First-principles data

| Formula | Space group | Theory | ρ<sub>calc</sub> [g/cc] | Cohesive energy [eV/atom] |
|---|---|---|---|---|
| PbCaGeO<sub>4</sub> | Pnma | r2SCAN+rVV10 | 5.78 | 5.13 |